{"formula": "ZrPdSi", "sg": "Pnma", "case": "Bi-for-Zr substitution (BiZr), 25% Bi substitution", "xc": "hybrid DFT (HSE06)", "calculated gap between filled and empty levels [eV]": 0.000}
{"formula": "SrTiF6", "sg": "Fm-3m", "xc": "DFT-PBEsol", "shear modulus (Hill average) [GPa]": 19.97, "Young's modulus (Hill average) [GPa]": 53.19, "elastic constant C11 [GPa]": 137.7, "elastic constant C12 [GPa]": 10.18, "elastic constant C44 [GPa]": 6.69}
{"formula": "VMoGe4", "sg": "Cmme", "xc": "hybrid DFT (HSE06)", "energy of formation [eV/atom]": -0.15}
{"formula": "MgCoO3(0001) surface", "sg": "R-3", "case": "4.5 Å thick layer", "xc": "DFT-PBEsol", "surface energy [J/m2]": 1.12}
{"formula": "SrAsP2", "sg": "P-1", "xc": "DFT (r2SCAN)", "volume [Å³/atom]": 23.7}
{"formula": "HfTa3Si2", "sg": "Fmm2", "case": "neutral Ta vacancy defect (VTa) (next to 3 Hf, 4 Si and 8 Ta), pure-element reservoirs, 36-atom supercell", "xc": "DFT-PBEsol", "defect formation energy [eV]": 2.71}
{"formula": "MgSc2Mn", "sg": "P4/mmm", "xc": "DFT (r2SCAN)", "net moment [μB/atom]": 0.47}
{"formula": "Ru2CoAl2(001) surface", "sg": "I4/mmm", "case": "7.0 Å thick layer", "xc": "DFT-PBEsol", "work function [eV]": 3.33}